DFT results

HISS+SOC run on Ti5Mg3 [Cmmm] finished: density of states within about 0.2 eV of the Fermi level = 0.835 states/eV per atom
revTPSS run on Mg3LaSc2 [P4/mmm] finished: density of states within about 0.2 eV of the Fermi level = 1.099 states/eV per atom
WC run on AuAg [Pm-3m] finished: density of states within about 0.2 eV of the Fermi level = 0.268 states/eV per atom, mean Fermi velocity = 13.75 10⁵ m/s
HSE12s run on LaYNi4Ga2 [P-6m2] finished: density of states within about 0.2 eV of the Fermi level = 0.471 states/eV per atom, shear modulus (Hill average) = 36.42 GPa, Young's modulus (Hill average) = 96.89 GPa, elastic constant C11 = 179.6 GPa, elastic constant C12 = 88.25 GPa, elastic constant C13 = 54.41 GPa
HSE run on Sr2NiAg [P6_3/mmc], with the lattice vectors of Sr2NiCu finished: density of states within about 0.2 eV of the Fermi level = 0.667 states/eV per atom
GGA-PBEsol run on In3GaSb4 [R-3m] finished: density of states within about 0.2 eV of the Fermi level = 0.597 states/eV per atom
GGA-PBEsol run on Hf2Pt3Ru3 [Pmmm], with the lattice vectors of Hf2Pt3Ni3 finished: density of states within about 0.2 eV of the Fermi level = 0.802 states/eV per atom
GGA-PBEsol run on CrFeAl [I4mm] finished: density of states within about 0.2 eV of the Fermi level = 0.794 states/eV per atom, mean Fermi velocity = 2.331 10⁵ m/s
GGA-PBEsol run on La2ScInN [P4/mmm] finished: density of states within about 0.2 eV of the Fermi level = 0.700 states/eV per atom, shear modulus (Hill average) = 46.08 GPa, Young's modulus (Hill average) = 116.2 GPa, elastic constant C11 = 160.0 GPa, elastic constant C12 = 20.76 GPa, elastic constant C13 = 57.25 GPa
mBEEF run on WPt6Ga [P4/mmm] finished: density of states within about 0.2 eV of the Fermi level = 0.677 states/eV per atom
PBEsol+U run on La3O [P6322] finished: density of states within about 0.2 eV of the Fermi level = 1.188 states/eV per atom
GGA-PBEsol run on Ce3ZnN [P4/mmm] finished: density of states within about 0.2 eV of the Fermi level = 2.254 states/eV per atom, shear modulus (Hill average) = 35.17 GPa, Young's modulus (Hill average) = 91.28 GPa, elastic constant C11 = 123.3 GPa, elastic constant C12 = 73.48 GPa, elastic constant C13 = 56.84 GPa
v2-sregTM run on Pt8Cd [I4/mmm] finished: density of states within about 0.2 eV of the Fermi level = 1.038 states/eV per atom
r2SCAN-L run on Pd3S [Cmcm], biaxial ε_∥ = +1%, (010) plane finished: density of states within about 0.2 eV of the Fermi level = 0.408 states/eV per atom
r²SCAN run on ErAlSi2 [P-3m1] finished: density of states within about 0.2 eV of the Fermi level = 0.688 states/eV per atom, spin polarisation near the Fermi level = -67.64 %, largest spin moment on one atom = 2.879 μB
SCAN run on Ti2SnP [P6_3/mmc] finished: density of states within about 0.2 eV of the Fermi level = 0.796 states/eV per atom